First-principles data

Q: What does transition-state theory on r2SCAN+rVV10 give for the reaction CoCp(CO)2 → Co(CO)2* + C5H5* (CoCp(CO)2 = dicarbonyl(cyclopentadienyl)cobalt) at a full inhibitor layer of acetylacetone (enol) (bound by Hacac → C5H7O2* + ½ H2; 2.7 per nm²), less one molecule per cell, on clean cobalt (0001) surface (cell footprint 1.47 nm², gas pressure set to 10 Pa) (remark: not checked against measurements; from a constrained structure, not a true saddle; other bonds change too; with estimated vibrations)?
A: The log10 of the prefactor of the reaction from the adsorbed state in s⁻¹ (250 °C) is 13.1 and the log10 of the rate constant of the reaction from the adsorbed state in s⁻¹ (250 °C) is 4.7.